{"compound": "Y2GeS", "space_group": "I-42d", "system": "on the lattice of In2GeS", "method": "GGA-PBEsol", "remark": "doubtful: the gap is so narrow that the bands may be crossed or inverted", "calculated E_gap [eV]": 0.12}
{"compound": "orthorhombic Au3NbSe2Te2", "space_group": "Cmm2, No. 35", "method": "r²SCAN", "calculated minimum direct band gap [eV]": 1.428}
{"compound": "rhombohedral CsAcSeTe", "space_group": "R3m, No. 160", "method": "r2SCAN+D3(BJ)", "remark": "doubtful: it includes the strain energy of another functional's geometry", "enthalpy of formation [eV/atom]": -1.94}
{"compound": "SrCaBr2", "space_group": "R-3m", "method": "LDA", "elastic stiffness coefficient c44 [GPa]": -1.37}
{"compound": "monoclinic ScSbSe3", "space_group": "P21/m, No. 11", "system": "uniaxial strain ε = +1% along [100]", "method": "r2SCAN+D3(BJ)", "lowest Γ-point phonon frequency excluding acoustic modes (imaginary reported as negative) [cm^-1]": 52.06}
{"compound": "orthorhombic TiV2RuN2", "space_group": "Imm2, No. 44", "method": "SevenNet-0 (machine-learned potential)", "lowest Γ-point phonon frequency excluding acoustic modes (imaginary reported as negative) [cm^-1]": 36.85}
{"compound": "trigonal Cd2SrO3", "space_group": "P-3m1, No. 164", "method": "r²SCAN", "ρ [g/cc]": 6.952, "average nearest-neighbor distance [angstrom]": 2.414, "unit cell dimension a [angstrom]": 3.473, "cell length c [angstrom]": 8.242, "average Cd-site bond length (6 nearest neighbors) [angstrom]": 2.399}
{"compound": "orthorhombic Sc3Ir2Ag", "space_group": "Cmmm, No. 65", "method": "GGA-PBEsol", "K_0 [GPa]": 146}
{"compound": "orthorhombic TaNbSi", "space_group": "Fmmm, No. 69", "method": "r²SCAN", "e-ph coupling constant": 0.357, "mean free path of electrons at 300 K [nm]": 4.846}
{"compound": "Nb5Mo3", "space_group": "P4/mmm", "method": "GGA-PBEsol", "lowest Γ-point phonon frequency excluding acoustic modes (imaginary reported as negative) [cm^-1]": 59.20, "phonon-limited basal-plane resistivity at 300 K [uOhm cm]": 5.884, "c-axis electron-phonon resistivity at 300 K [uOhm cm]": 8.511, "e-ph coupling constant": 0.338, "mean free path of electrons at 300 K [nm]": 10.94}
{"compound": "Sc4Zr3TiIn4", "space_group": "C2/m", "method": "r²SCAN", "remark": "doubtful: the reference from which the result counts may be unsound", "E_mix (ref. ScZrIn and ScTiIn, both P63/mmc) [meV atom⁻¹]": -13.72}
{"compound": "cubic Ca4Po3Te", "space_group": "Pm-3m, No. 221", "method": "GGA-PBEsol", "remark": "doubtful", "static dielectric constant ε_0": 13.5}
{"compound": "trigonal barium calcium tantalate", "space_group": "P-3m1, No. 164", "method": "HSE", "calculated E_gap [eV]": 4.82}
{"compound": "triclinic ScSbS2", "space_group": "P1, No. 1", "method": "LDA", "remark": "doubtful: it includes the strain energy of another functional's geometry", "enthalpy of formation [eV/atom]": -1.33}
{"compound": "GaAl2SbAs2", "space_group": "Imm2", "method": "MN12-SX", "calculated E_gap [eV]": 1.68}
{"compound": "rhombohedral InAl5P6", "space_group": "R3, No. 146", "method": "PBEsol+D3(BJ)", "enthalpy of formation [eV/atom]": -0.45}